Calculated properties

SCAN gives Rh2Al3In3 in #26 an electronic DOS in a window of about ±0.4 eV centered on the Fermi energy of 0.341 states/eV per atom.
DFT (PBEsol) predicts that fcc Al (+2.25% shear deformation between [001] and [110]) has an electronic DOS in a window of about ±0.2 eV centered on the Fermi energy of 0.385 states/eV per atom, a Fermi-surface average of vF of 14.80 10⁵ m/s, an E_strain of 1.208 meV/atom and a shear stress τ of 1.134 GPa.
EAM (force field) gives Co5Cu in #187 a GH of 64.89 GPa, an isotropic Young's modulus in the Voigt–Reuss–Hill (VRH) scheme of 172.9 GPa, a C11 of 255.6 GPa, a C12 of 145.8 GPa, a C13 of 104.8 GPa and a C33 of 324.7 GPa.
mBEEF predicts that Ba4PtTeI2 in P2/m has an electronic DOS in a window of about ±0.2 eV centered on the Fermi energy of 0.609 states/eV per atom.